[HSE06 on r2SCAN+rVV10 geometries] perovskite-type KTaO3, +2% biaxially strained (111) film, Cm structure (remark: not checked against measurements): calculated E_gap = 3.55 eV
[rev-vdW-DF2] Ni(EtCp)2 adsorbed on Al/Ni-terminated NiAl(110) precovered with 4.9 C2H5 per nm², cell cross-section 1.64 nm^2: longest carbon-carbon bond length in the adsorbate = 1.53 Å, largest Ni-C bond length inside the adsorbate = 2.17 Å
[rev-vdW-DF2] the reaction Ru(C2H5)Cp(CO)2* → Ru(C2H5)Cp(CO)* + CO* on Ru(10-15) precovered with 11.8 H per nm², 1.69 nm² cell (remark: this method missed its lab check on clean surfaces' barriers; the saddle has no imaginary mode on a rigid slab; it binds differently on the clean surface): transition-state destabilisation relative to the clean surface, both energies referenced to the gas (positive = less stable) = 1.34 eV
[r2SCAN] 4H-silicon carbide, Sc–C defect pair (Sc_Si–C_i), 4H polytype, charge 0, Cs symmetry, local vibrational mode: the only one, mainly a stretch of C-C: ¹²C→¹³C isotope shift of the harmonic frequency for the defect's C atom = -34.7 1/cm, Δω_harm (¹²C→¹³C, one C at 1.30 Å from defect C) = -29.5 1/cm
[ωB97M-V//ωB97X-D3(BJ)] the gas-phase protolysis Sn(CH3)3F + HF → Sn(CH3)2F2 + CH4: Eckart transmission coefficient for the highest-energy transition state at 100 °C = 2.2, Eckart transmission coefficient for the highest-energy transition state at 200 °C = 1.6, Eckart transmission coefficient for the highest-energy transition state at 300 °C = 1.4, Eckart transmission coefficient for the highest-energy transition state at 400 °C = 1.3
[HSE06] silicon-I, Ga–S defect pair (GaSi–SSi), overall spin moment 0 μB when the defect charge is +1, 1 μB when it is 0 (remark: such barriers missed their lab check, and real ones can be far lower): Marcus barrier for electron capture in charge state +1 = 0.11 eV
[ωB97M-V//ωB97X-D3(BJ)] gas-phase abstraction MoHCp(CO)3 + CH3 → MoCp(CO)3 + CH4 (remark: this method missed its lab check on transition metals' reaction enthalpies): enthalpy change from reactants to products at 298 K = -154.7 kJ/mol, Δ_rG(100 °C, 1 bar) = -156.7 kJ/mol, Δ_rG(200 °C, 1 bar) = -156.6 kJ/mol, Δ_rG(300 °C, 1 bar) = -156.2 kJ/mol, Δ_rG(400 °C, 1 bar) = -155.6 kJ/mol
[HSE06] m-hafnium oxide, N–S defect pair (NO–SO), charge-state-specific ground-state geometry (remark: not checked against measurements): relaxation volume in charge state -1 with the Fermi level at the valence band maximum = 6.4 Å³, relaxation volume in charge state -1 with the Fermi level at the conduction band minimum = 6.3 Å³, dΔE_f/dε for (001) in-plane biaxial strain (positive in tension), q = -1, ε_F = 0 at the VBM = -339 meV/%, linear coefficient of E_f(ε) for uniaxial stress in the [100] direction, ε > 0 in tension, charge state -1, ε_F at the VBM = -67 meV/%
[RPBE on rescaled r2SCAN geometries] Rh [Fm-3m], cleavage through a sheet of Cu on Rh sites in the (111) plane, 4.0 Cu per nm² or 1 per 4 primitive cells of the plane, neutral cell, cut between atomic planes 2.19 Å apart (remark: not checked against measurements; may be of another magnetic state): Griffith work of fracture after relaxation (both fracture surfaces together) = 3.45 J/m²
[LAK on r2SCAN geometries] amorphous oxide with a metal composition of In:Ga:Zn = 4:2:3, O atom (bonded to 1 Ga and 3 Zn; 2.64 Å from the defect) at an O vacancy with one H 3.7 Å away (charge -1; as H on metal; the missing O was bonded to 1 In, 1 Ga and 2 Zn; the metals nearest to the vacant site are Zn at 1.6 Å, In at 2.0 Å, In at 2.2 Å, Zn at 2.3 Å and Ga at 3.0 Å) (remark: such values missed their lab check; a learned potential made the glass; it may ionize in a larger cell; metals trap two of the electrons, and in HSE06 such forms are almost never as stable as charge +1): nuclear quadrupole coupling constant C_Q of ¹⁷O = 3.66 MHz
[rev-vdW-DF2] pristine (10-10) face of AlN, ordered monolayer of the phosphonic acid C18H39O3P (R-PO(OH)2 → RPO3H* + H*, R = octadecyl, H* on a surface anion), grafting density 4.32 molecules/nm², 2 per simulation cell (remark: this kind of calculation missed its lab check; protons moved, so the layer isn't quite the equation's product; the molecules pull a cation off the surface, and may etch it): monolayer thickness (top atom of the uncoated surface to top atom of the molecules, excluding H) = 20.2 Å
[HSE06] beta-Ga2O3 [C2/m], Li on Ga's site next to Zn on Ga's site, in its lowest form at each charge (remark: the pair may not be bound; not checked against measurements): relaxation volume in charge state -2 with the Fermi level at the valence band maximum = 6.7 Å³, relaxation volume in charge state -2 with the Fermi level at the conduction band minimum = -8.2 Å³
[r2SCAN] amorphous GaZnO_x (Ga/Zn = 2/1), Zn atom (bonded to 4 O; 2.90 Å from the defect) at interstitial H (charge -1; as a hydroxyl; nearest metals Ga at 2.3 Å, Zn at 2.4 Å, Ga at 2.5 Å, Ga at 2.5 Å and Zn at 2.7 Å) (remark: not checked against measurements; a learned potential made the glass; metals trap two of the electrons; includes a lasting rearrangement of the glass; without the cell's charged background, about 0.2 eV higher per unit of positive charge; with the core hole its sign may differ): initial-state chemical shift of the Zn 1s binding energy from its mean in the defect-free film = 0.21 eV, initial-state Zn 1s core-level binding energy shift relative to the same atom in the defect-free structure = 0.39 eV
[optB88-vdW//rev-vdW-DF2] dissociation step *SiCl3CH3 → *CH3 + *SiCl3 on the (0001) facet of Co (remark: the same calculation in rev-vdW-DF2 missed its lab check; the path may rise further; only an estimate, as no saddle converged; further bonds break past the saddle): barrier height from the adsorbed reactant to the transition state = 1.23 eV, E_TS relative to the gas-phase reactant = 0.65 eV
[RPBE] W5Si3 (pentatungsten trisilicide) [I4/mcm, tetragonal], structure type W5Si3, tensile axis ∥ [001], other σ_ij = 0 (remark: past the first instability in r2SCAN): true tensile stress at 37.5% strain = 29.7 GPa, true tensile stress at 40% strain = 29.7 GPa, true tensile stress at 42.5% strain = 29.2 GPa, true tensile stress at 45% strain = 28.4 GPa
[r2SCAN] amorphous oxide with a metal composition of In:Ga:Zn = 10:1:1, 12 O atoms (those within 4 Å of the defect) at interstitial H (charge -1; as H on metal; nearest metals In at 1.9 Å, In at 2.1 Å, Ga at 2.3 Å, Ga at 2.6 Å and In at 2.8 Å) (remark: not checked against measurements; a learned potential made the glass; usually not the lowest form at this charge; without the cell's charged background, about 0.2 eV higher per unit of positive charge): mean O 1s ΔBE (initial state, same atoms, defective minus defect-free) = -0.01 eV